Simulation summary

- Ni2BeSi(110) surface in Fm-3m, #225: RPBE (remark: on (110), next to Be, Ni and Si) energy of H2's fragments side by side in RPBE -0.09 eV
- Sc5S3(102) surface in Pnma, #62: r2SCAN surface energy 0.9 J/m2